Computed values

Compound, Space group, Functional, Calculated direct band gap [eV], Crystallographic density D_x [g/cc], Energy above the lowest-energy combination of other phases [meV atom⁻¹]
rubidium potassium germanide (Rb₂K₂Ge₉), I4mm, r2SCANh, 1.92, 3.60, 42